HfPtSSe3 in Cm by PBE+D3(BJ) -> lowest optical phonon frequency at Γ (imaginary shown as negative) 70.95 1/cm
RhCo2 in P-3m1 by DFT (PBE) (remark: without LO-TO splitting) -> ω_max(Γ) 272 1/cm